When neutral interstitial Au (Au_i) in AuLa4Pt3 (Pmm2, no. 25) (32-atom host supercell) is calculated with r2SCAN meta-GGA, the largest shift of a host atom is 0.348 Å.